We ran ωB97M-V//ωB97X-D3(BJ) on the gas-phase dissociative ionization e⁻ + Si(OMe) → Si + OCH3⁺ (rearranged) + 2 e⁻ (remark: not checked against measurements) and found that its thermochemical threshold Eth(0 K) is 11.71 eV. When dissociative electron ionisation of an isolated SiHFClI molecule into SiFClI⁺, atomic hydrogen and 2 outgoing electrons is calculated with ωB97M-V//ωB97X-D3(BJ) (remark: not checked against measurements), the thermochemical threshold Eth(0 K) is 11.63 eV. We ran ωB97M-V//ωB97X-D3(BJ) on the gas-phase dissociative electron attachment e⁻ + Rh(iPr-amd) → Rh⁻ + iPr-amd (iPr-amd: N,N'-diisopropylacetamidinato) (remark: not checked against measurements; a ground state's spin is unsure; spin-contaminated; an atom's spin-orbit lowering may be too small) and found that its thermochemical threshold Eth(0 K) is 2.15 eV. When the gas-phase dissociative electron attachment e⁻ + SiHF2Br → SiHFBr + F⁻ is calculated with CCSD(T)//ωB97X-D3(BJ) (remark: not checked against measurements), the thermochemical threshold Eth(0 K) is 3.47 eV. We ran PBE0-D3(BJ)//ωB97X-D3(BJ) on electron-impact ion-pair formation from gas-phase SiClBr2I giving SiClBrI⁺ and Br⁻ (remark: not checked against measurements) and found that its thermochemical threshold Eth(0 K) is 8.01 eV. When the gas-phase ion-pair formation e⁻ + Te(vinyl)Cl → Te(vinyl)⁺ + Cl⁻ + e⁻ is calculated with CCSD(T)//ωB97X-D3(BJ) (remark: not checked against measurements), the thermochemical threshold Eth(0 K) is 7.32 eV. When the gas-phase dissociative electron attachment e⁻ + As(OEt)3 → As(OEt)2⁻ + OEt is calculated with PBE0-D3(BJ)//ωB97X-D3(BJ) (remark: not checked against measurements; a structure keeps a stray imaginary mode), the thermochemical threshold Eth(0 K) is 2.19 eV. We ran B2GP-PLYP-D3(BJ)//ωB97X-D3(BJ) on electron-impact ion-pair formation from gas-phase SiHFClI giving SiFClI⁺ and H⁻ (remark: not checked against measurements) and found that its thermochemical threshold Eth(0 K) is 11.04 eV. We ran r2SCAN-D4//ωB97X-D3(BJ) on the dissociative attachment process e + ZrCl3 → Cl⁻ + ZrCl2 in the gas phase (remark: not checked against measurements) and found that its thermochemical threshold Eth(0 K) is 1.72 eV. When the gas-phase dissociative electron attachment e⁻ + tfac → CH3C(O)CHCO + CF3⁻ (parent molecule: the neutral radical of the trifluoroacetylacetonato ligand) is calculated with PBE0-D3(BJ)//ωB97X-D3(BJ) (remark: not checked against measurements), the thermochemical threshold Eth(0 K) is -0.34 eV. When the gas-phase dissociative electron attachment e⁻ + PF5 → PF4⁻ + F is calculated with B2GP-PLYP-D3(BJ)//ωB97X-D3(BJ) (remark: not checked against measurements), the thermochemical threshold Eth(0 K) is 2.53 eV. We ran B2GP-PLYP-D3(BJ)//ωB97X-D3(BJ) on the dissociative attachment process e + MoOS → S⁻ + MoO in the gas phase (remark: not checked against measurements) and found that its thermochemical threshold Eth(0 K) is 3.00 eV.